DFT results

DFT (r2SCAN) run on intermetallic YbPtGaAl (001) surface (Pnma) (remark: on (001), nearest to Al and Ga) finished: E_ads(dissociated H2, adjacent fragments, r2SCAN) = -0.93 eV
r2SCAN+rVV10 run on Ca3Mg2As3 (calcium magnesium arsenide) (P63/mcm) finished: bulk modulus = 51 GPa